Simulation summary

Compound & Space group & Case & Functional & Remark & Result \\
\hline
Rb$_6$Ag$_3$O$_2$ & P321, no. 150 & - & r²SCAN+rVV10 & - & mean atomic volume 30 Å^3/atom \\
NaVSi$_2$O$_6$ & C2/c, no. 15 & temperature: 300, grain: 50 & Boltzmann equation in PET-OMat, on a structure that the potential relaxed and DFT didn't & - & ratio of coherences' conductivity κ$_C$ to total lattice thermal conductivity at 300 K (Boltzmann equation, machine-learned force field) 8.05 %; relative contribution of four-phonon processes to the scattering of heat-carrying modes at 300 K, from the Boltzmann transport equation with a machine-learned potential 7.8 %; phonon mean-free-path at a normalised accumulated thermal conductivity of 0.5 at 300 K (Peierls–Boltzmann equation, ML interatomic potential) 29.1 nm; BTE-calculated a-axis lattice thermal conductivity κ$_L$ at T = 300 K using a machine learning potential (MLP) 5.26 W/(m·K); BTE-calculated LTC along the b axis at 300 K using a machine-learning force field (MLFF) 5.96 W/(m·K); lattice thermal conductivity along the c axis at 300 K (BTE, MLIP) 8.75 W/(m·K) \\
HBO2 & C2 & - & r2SCAN meta-GGA & without LO-TO splitting & maximum zone-center phonon frequency (no LO-TO splitting) 3505 1/cm \\
Ga$_2$OF$_4$ & P2$_1$/c, no. 14 & - & HSE06 hybrid DFT & - & calculated band-gap energy 5.0 eV \\
Cs$_4$CoTiO$_6$ & C2/m, no. 12 & temperature: 300 & r²SCAN+U & - & four-phonon contribution to the total scattering rate of heat-carrying phonons at 300 K (BTE, r2SCAN+U) 17.7 %; r2SCAN+U BTE phonon MFP at 50% thermal conductivity accumulation at 300 K 8.6 nm \\
InSi$_8$P & R3m, no. 160 & carriers: holes, per-atom: 0.1 & r2SCAN meta-GGA & - & r2SCAN superconducting transition temperature at a doping of 0.1 holes per atom 0.5 K; anisotropic T$_c$ at a doping of 0.1 holes per atom (r2SCAN) 0.5 K; λ (r2SCAN, 0.1 holes/atom) 0.36; ω$_{log}$ (r2SCAN, 0.1 holes/atom) 25.3 meV \\
GeAs$_2$Te$_4$ & C2/m, no. 12 & - & r²SCAN+rVV10 & - & bulk elastic modulus 29 GPa \\
reidite-type hafnium silicate & - & - & r2SCAN meta-GGA & - & net spin moment 0.0 μB/atom \\
Cs2Hg3SiTe6 & C2/c & - & r2SCAN meta-GGA & - & net spin moment 0.0 μB/atom \\
CuBe$_3$Al$_2$ & P6$_3$/mmc, no. 194 & - & r²SCAN with the coupling to phonons & - & electronic heat capacity coefficient γ$_{el}$ (r2SCAN functional) 4.25 mJ/(mol K²) \\
NaSiB$_3$ & R-3m, no. 166 & (0001)-oriented surface & r²SCAN+rVV10 & - & workfunction 3.5 eV \\
ZnGa$_5$O$_8$ & F-43m, no. 216 & - & G0W0 from r²SCAN & - & band narrowing at E$_F$ from r2SCAN to G0W0 -7 %; G0W0 occupied bandwidth (r2SCAN starting point) 2.79 eV; quasiparticle residue Z$_F$ at the Fermi surface in G₀W₀ starting from r2SCAN 0.64 \\
MoRe$_3$Os$_4$ & P-6m2, no. 187 & - & r2SCAN meta-GGA & - & mean atomic volume 14 Å^3/atom \\
SrSm$_2$Se$_4$ & I-42d, no. 122 & - & HSEsol & 4f levels left out & calculated minimum direct band gap 2.44 eV; calculated SOC-corrected band gap 2.26 eV \\
Au$_3$TaTe$_4$ & P-43m, no. 215 & temperature: 900, carriers: electrons, doping: 19 & phonons at Γ and the response to a field (r²SCAN+rVV10) & - & static relative permittivity supplied to AMSET 10.6; effective polar-mode energy E$_{po}$ 9 meV \\
Ba$_8$CuZnGa$_2$N$_8$ & C2/m, no. 12 & - & optB86b-vdW & - & mean atomic volume 22 Å^3/atom \\
Ni$_3$Pd$_5$ & P4/mmm, no. 123 & - & r²SCAN, for the best-conducting or the mean polarisation & - & lowest plasmon energy for the electric field along the most conductive direction or averaged over directions 7.88 eV \\
Ca$_3$AgSn$_3$ & C2/m, no. 12 & - & r²SCAN, from the Fermi surface & - & mean plasma frequency 2.50 eV \\
Mg3W3Si4O10S6F2 & P-1 & - & r²SCAN+rVV10 & - & bulk elastic modulus 70 GPa \\
GePS & Pnma, no. 62 & - & HSE06 hybrid DFT & - & calculated minimum direct band gap 1.47 eV \\
AgBS$_2$ & I-42d, no. 122 & - & r²SCAN+rVV10 & - & mean atomic volume 16 Å^3/atom \\
Sr4Sn3O10 & I4/mmm & - & HSE06 hybrid DFT & - & calculated band-gap energy 3.6 eV \\
MnFeNi$_2$B$_4$ & Pmm2, no. 25 & - & r2SCAN meta-GGA & - & mean atomic volume 8 Å^3/atom \\
CrMoF$_6$ & R-3, no. 148 & - & r²SCAN+U & - & G-modulus 31 GPa; modulus of elasticity 70 GPa \\